* La2AgCu in P4/mmm, (110) surface, 5.2 Å film: PET-OMAD-S (machine-learned potential) surface energy σ 0.73 J/m²
* monoclinic ordered Cd0.2Zn0.8Te in #8, (010) surface, thickness t = 8.7 Å: vdW-DF-cx calculated lowest direct bandgap 1.887 eV
* monoclinic IrTi4Zr in #12, (100) surface, thickness t = 16.1 Å: HSE03 N(E) within ~0.2 eV of E_F 0.677 states/eV per atom
* La2GaAl2Ge in P-6m2: PET-OMAD-S (machine-learned potential) bulk modulus B 66 GPa
* double perovskite Ca2O6SbSc, (010) surface, thickness t = 5.6 Å: HSE06 calculated energy band gap 4.10 eV
* monoclinic In2O7V2 in #12, (110) surface, thickness t = 5.1 Å: vdW-DF-cx calculated energy band gap 0.00 eV
* tetragonal Ag2SrZn2 in #129, (100) surface, thickness t = 4.5 Å: BEEF-vdW (remark: doubtful) N(E) within ~0.2 eV of E_F 0.439 states/eV per atom
* Nb3SiN in Cmcm, (110) surface, 9.4 Å film: r2SCAN+rVV10+SOC (remark: doubtful: it includes the strain energy of another functional's geometry) surface energy σ 2.74 J/m²
* orthorhombic CsGaHg2Se4 in #23: SevenNet-0 (machine-learned potential) atomic volume 35.3 A^3/atom
* rhombohedral AlBa2Pd6Sb in #166: SevenNet-0 (machine-learned potential) ΔH_f -0.67 eV per atom
* Ni2O4Si spinel, substitutional Hf on the Ni site (Hf_{Ni}), 1 of 8 replaced: PBEsol net spin magnetization integrated over the cell 12 μ_B, largest atomic spin magnetic moment 1.546 μ_B
* tetragonal CaGa2Pt2 in #139, (100) surface, thickness t = 6.1 Å: HSE06 (remark: doubtful: it includes the strain energy of another functional's geometry) surface energy σ 1.01 J/m²
* h-N3W2, substitutional F on the N site (F_{N}) (6-fold site), 4.17% F-doped: MS-PBEl N(E) within ~0.4 eV of E_F 0.355 states/eV per atom
* Hf2ZrRhAu2Al3 in Amm2, neutral H interstitial, 36-atom cell: r2SCAN largest host-atom relaxation distance 0.072 Å
* monoclinic HfSe8TaZr2 in #12, substitutional P on the Se site (P_{Se}) (site 4 of 4), 1 of 16 replaced: LDA (remark: doubtful: it includes the strain energy of another functional's geometry) substitution energy 1.59 eV
* monoclinic In2Sn in #12: MS-B86bl (remark: doubtful: it includes the strain energy of another functional's geometry) ΔH_f 0.01 eV per atom